r2SCAN predicts that Sr4Bi6O19 (space group I23) has a net magnetic moment of 0.00 μB/atom. r2SCAN predicts that the (100) facet of LaTiO2N (space group I212121) has a surface energy of 1.44 J/m2. r2SCAN predicts that Y4Sn2C (space group I4/mmm) has a formation energy of -0.83 eV/atom. r2SCAN gives the (211) surface of Mg2AgAl (space group Fm-3m) a surface energy of 0.83 J/m2. r2SCAN gives a neutral S vacancy in Cu2CdSiSe2S2 (space group C2) a change of the net moment by a vacancy of 0.00 μB. a hydrogen-like model (on r2SCAN+rVV10's band mass) gives interstitial Sr in Sr3GeO (space group Pnma) (remark: a hydrogen-like estimate) a defect's donor level by DD-RSH-CAM, below the conduction-band bottom of 0.00 eV and a defect's deepest level by DD-RSH-CAM, from the nearer band edge of 0.02 eV. a hydrogen-like model (on r2SCAN's band mass) predicts that a substitutional In impurity at the Be site (InBe) in BeGeAsP (space group Cc) (remark: a hydrogen-like estimate) has a defect's donor level by HSE06, below the conduction-band bottom of 0.04 eV and a defect's deepest level by HSE06, from the nearer band edge of 0.04 eV. G0W0 with spin-orbit coupling predicts that La3SnO6 (space group R-3) has a theoretical band gap of 3.99 eV. HSE06 predicts that chalcopyrite MgSnAs2 has a complexity factor of the holes in HSE06 of 0.9, a hole mass in HSE06, in the lightest direction of 0.43 mₑ, a hole mass in HSE06, in the heaviest direction of 0.60 mₑ, a least vertical distance from the holes' band to the next, near its edge, in HSE06 of 0.00 eV, an assured complexity factor of the holes in HSE06 of 0.9 and an assured density-of-states mass of the holes in HSE06 of 0.48 mₑ. DD-RSH-CAM with spin-orbit coupling gives SbAs3Se6 (space group P21) a theoretical band gap of 1.98 eV. r2SCAN+rVV10 gives the (100) facet of Cu2HgIn2S5 (space group C2221) a semilocal ionisation energy of 4.71 eV and a semilocal electron affinity of 4.41 eV. r2SCAN predicts that VFeCoSi (space group F-43m) has a formation energy of -0.41 eV/atom.